## Ba<sub>6</sub>SrZr(BO<sub>3</sub>)<sub>6</sub> (space group No. 148), (02-21) surface, outermost layer 2 O, subsurface B, from the bulk band edges
HSE06 hybrid DFT results
ionisation energy: 6.6 eV

## K<sub>2</sub>Co(CO<sub>3</sub>)<sub>2</sub>·4H<sub>2</sub>O (space group No. 14), (10-1) surface, outermost layer 2 H, subsurface a half layer of O<sub>4</sub>H<sub>4</sub>, O and KC, from the bulk band edges
r²SCAN+U+rVV10 results
ionisation energy: 5.2 eV

## TaCoSr2O6 (110) (space group Fm-3m, No. 225), terminated by half a layer of O, with Sr2CoTaO2 beneath, from the bulk band edges
r²SCAN+U results
ionisation energy: 6.7 eV

## HfS2 (space group P21/m), (100) surface, ending in 2 S over Hf, from the bulk band edges
r2SCAN meta-GGA results
ionisation energy: 6.2 eV

## BaIn<sub>2</sub>As<sub>2</sub> (space group No. 10), (001) surface, outermost layer In, subsurface As, from the bulk band edges
HSE06 hybrid DFT results
ionisation energy: 3.5 eV

## CeHf<sub>3</sub>O<sub>8</sub> (space group No. 2), (102) surface, outermost layer CeHfO<sub>6</sub>, subsurface 2 Hf, from the bulk band edges
r2SCAN meta-GGA results
ionisation energy: 6.2 eV

## BaGa<sub>2</sub>O<sub>3</sub>S (space group No. 44), (100) surface, outermost layer Ba<sub>2</sub>O<sub>2</sub>, subsurface Ga<sub>2</sub>S, from the bulk band edges
HSE06 hybrid DFT results
ionisation energy: 5.2 eV

## Ca<sub>2</sub>ZrSi<sub>4</sub>O<sub>12</sub> (space group No. 11), (001) surface, outermost layer O, subsurface 2 O, from the bulk band edges
HSE06 hybrid DFT results
ionisation energy: 7.9 eV

## ZnAlPSe (space group No. 160), (01-18) surface, outermost layer ZnAlPSe, subsurface ZnAlPSe, from the bulk band edges
r2SCAN meta-GGA results
ionisation energy: 6.1 eV

## Cu<sub>2</sub>InGaTe<sub>2</sub>Se<sub>2</sub> (space group No. 5), (11-1) surface, outermost layer Cu, subsurface Te, from the bulk band edges
r²SCAN+rVV10 results
ionisation energy: 4.8 eV

## Fe<sub>2</sub>(OH)<sub>3</sub>Cl (space group No. 12), (11-1) surface, outermost layer Cl, subsurface OH, from the bulk band edges
HSE06 hybrid DFT results
ionisation energy: 5.2 eV

## Ag<sub>3</sub>InAl<sub>2</sub>Se<sub>6</sub> (space group No. 82), (105) surface, outermost layer AlSe, subsurface Se, from the bulk band edges
r²SCAN+rVV10 results
ionisation energy: 5.9 eV

## BaMn(PO<sub>4</sub>)F<sub>2</sub> (space group No. 14), (12-1) surface, outermost layer F, subsurface F (out of OF), O, 2 Mn and O, from the bulk band edges
r²SCAN+U results
ionisation energy: 6.7 eV

## MgSnO<sub>3</sub> (space group No. 161), (11-20) surface, outermost layer O, subsurface 2 O, from the bulk band edges
r2SCAN meta-GGA results
ionisation energy: 8.3 eV

## Gd<sub>2</sub>Si<sub>2</sub>O<sub>7</sub> (space group No. 14), (010) surface, outermost layer O (out of GdO), subsurface a half layer of O, a half layer of O, Si, O, Gd (out of GdO) and GdSiO, from the bulk band edges
r2SCAN meta-GGA results
ionisation energy: 7.9 eV

## BaMg2F6 (space group P4/mmm), (100) surface, ending in Mg2F4 over BaF2, from the bulk band edges
HSE06 hybrid DFT results
ionisation energy: 9.5 eV